First-principles data

1. O vacancy with added N near the amorphous Al2O3/amorphous InGaZnO4 interface, 1.2 Å deep in a-Al2O3, measured from interface 1: r²SCAN (remark: one site in one model; shallow levels aren't counted; the passivant doesn't stay bonded at the defect; includes a wider rearrangement of the stack; a more oxidized form may be more stable) lowest-formation-energy charge state with the Fermi level at the valence band edge of amorphous InGaZnO4 5 e
2. interstitial O near a-SiO2 on a-InGaZnO4, model 2, a-InGaZnO4, distance to interface 2 = 4.0 Å, q = +2: bonds to 2 In + 1 Zn, q = -2: bonds to 2 In + 1 Zn: r²SCAN (remark: one site in one model; shallow levels aren't counted; the defect moves or rebonds away from this site) lowest-formation-energy charge state with the Fermi level at the valence band edge of amorphous InGaZnO4 1 e, stable defect charge for the Fermi level at the bottom of the conduction band of amorphous InGaZnO4 -2 e